Computed values

rutile GeO2 (P42/mnm), started as Pnnm by PW91 (remark: doubtful: it includes the strain energy of another functional's geometry) -> energy difference ΔE vs. the rutile-type polymorph -0.100 meV/atom
cubic tin dioxide (Pa-3, #205) by DFT (PBE) -> energy difference ΔE vs. the rutile-type polymorph 104.7 meV/atom
anatase TiO2 (I41/amd) by GFN1-xTB (tight binding) -> energy difference ΔE vs. the rutile-type polymorph 69.39 meV/atom